Simulation summary

* PbBrI [R-3m, #166], under 2 GPa pressure: rVV10 (remark: without LO-TO splitting) ω_max(Γ) 145 cm-1
* Ti2ZrVGe2 [P-4m2], -1.5% biaxial strain in the (001) plane, other dimensions held: DFT-PBEsol (remark: without LO-TO splitting) ω_max(Γ) 331 cm-1